{"compound": "HfZrCGe", "space_group": "No. 187", "method": "r2SCAN meta-GGA", "lattice constant a [Å]": 3.315, "lattice constant c [Å]": 13.61}
{"compound": "Ba2CaAl2P4", "space_group": "P-1", "system": "Sc substituting for Ca, 1 in 4", "method": "r2SCAN meta-GGA", "lattice constant a [Å]": 4.049, "lattice constant b [Å]": 7.555, "lattice constant c [Å]": 7.956, "mean distance from the doped site to its 10 nearest neighbours [Å]": 3.025, "change in volume per atom [%]": -1.917}